| crystal | space group | method | result |
|---|---|---|---|
| CaNi2Si | P6_3/mmc | r2SCAN meta-GGA | one-dimensional rms displacement of Ca atoms at 298 K 0.102 Å; one-dimensional rms displacement of Ni atoms at 298 K 0.081 Å; one-dimensional rms displacement of Si atoms at 298 K 0.086 Å |
| Y3Al5S12 | Ia-3d | r2SCAN meta-GGA | one-dimensional rms displacement of Y atoms at 298 K 0.088 Å; one-dimensional rms displacement of Al atoms at 298 K 0.084 Å; one-dimensional rms displacement of S atoms at 298 K 0.085 Å |
| Y4AgBiS8 | R3m | r2SCAN+rVV10 | one-dimensional rms displacement of Ag atoms at 298 K 0.148 Å; one-dimensional rms displacement of Y atoms at 298 K 0.106 Å; one-dimensional rms displacement of Bi atoms at 298 K 0.110 Å; one-dimensional rms displacement of S atoms at 298 K 0.110 Å |
| Sr2LaPtO6 | P21/c | r2SCAN meta-GGA | one-dimensional rms displacement of Sr atoms at 298 K 0.098 Å; one-dimensional rms displacement of La atoms at 298 K 0.076 Å; one-dimensional rms displacement of Pt atoms at 298 K 0.059 Å; one-dimensional rms displacement of O atoms at 298 K 0.102 Å |
| LaCr3(BO3)4 | R32 | r2SCAN+U | one-dimensional rms displacement of La atoms at 298 K 0.079 Å; one-dimensional rms displacement of Cr atoms at 298 K 0.058 Å; one-dimensional rms displacement of B atoms at 298 K 0.068 Å; one-dimensional rms displacement of O atoms at 298 K 0.081 Å |
| Mg2(SeO3)F2 | Pnma | r2SCAN meta-GGA | one-dimensional rms displacement of Mg atoms at 298 K 0.078 Å; one-dimensional rms displacement of Se atoms at 298 K 0.070 Å; one-dimensional rms displacement of O atoms at 298 K 0.088 Å; one-dimensional rms displacement of F atoms at 298 K 0.090 Å |
| SrCo3(CO3)4 | R3 | r2SCAN+U | one-dimensional rms displacement of Sr atoms at 298 K 0.101 Å; one-dimensional rms displacement of Co atoms at 298 K 0.085 Å; one-dimensional rms displacement of C atoms at 298 K 0.086 Å; one-dimensional rms displacement of O atoms at 298 K 0.113 Å |
| Fe6AlGe | P4/mmm | r2SCAN meta-GGA | one-dimensional rms displacement of Fe atoms at 298 K 0.071 Å; one-dimensional rms displacement of Al atoms at 298 K 0.071 Å; one-dimensional rms displacement of Ge atoms at 298 K 0.069 Å |
| Nd4MnOSe6 | P63mc | r2SCAN meta-GGA | one-dimensional rms displacement of Nd atoms at 298 K 0.117 Å; one-dimensional rms displacement of Mn atoms at 298 K 0.118 Å; one-dimensional rms displacement of O atoms at 298 K 0.088 Å; one-dimensional rms displacement of Se atoms at 298 K 0.107 Å |
| Sr3AlN3 | P6_3/m | r2SCAN meta-GGA | one-dimensional rms displacement of Sr atoms at 298 K 0.088 Å; one-dimensional rms displacement of Al atoms at 298 K 0.079 Å; one-dimensional rms displacement of N atoms at 298 K 0.092 Å |
| Hf2TlC MAX phase | - | r2SCAN meta-GGA | one-dimensional rms displacement of Hf atoms at 298 K 0.055 Å; one-dimensional rms displacement of Tl atoms at 298 K 0.082 Å; one-dimensional rms displacement of C atoms at 298 K 0.065 Å |
| Ba2BiFeO6 | Fm-3m | r2SCAN+U | one-dimensional rms displacement of Ba atoms at 298 K 0.076 Å; one-dimensional rms displacement of Bi atoms at 298 K 0.051 Å; one-dimensional rms displacement of Fe atoms at 298 K 0.064 Å; one-dimensional rms displacement of O atoms at 298 K 0.094 Å |
| Mn3As | Cmcm | r2SCAN meta-GGA | one-dimensional rms displacement of Mn atoms at 298 K 0.095 Å; one-dimensional rms displacement of As atoms at 298 K 0.081 Å |
| silver sesquioxide (Ag2O3) | Fdd2 | r2SCAN meta-GGA | one-dimensional rms displacement of Ag atoms at 298 K 0.073 Å; one-dimensional rms displacement of O atoms at 298 K 0.088 Å |
| Sm3Au3Bi4 | I-43d | r2SCAN+rVV10 | one-dimensional rms displacement of Sm atoms at 298 K 0.094 Å; one-dimensional rms displacement of Au atoms at 298 K 0.100 Å; one-dimensional rms displacement of Bi atoms at 298 K 0.087 Å |
| β-chromium(III) oxyhydroxide | Pmn2_1 | r2SCAN+U | one-dimensional rms displacement of Cr atoms at 298 K 0.053 Å; one-dimensional rms displacement of O atoms at 298 K 0.064 Å; one-dimensional rms displacement of H atoms at 298 K 0.120 Å |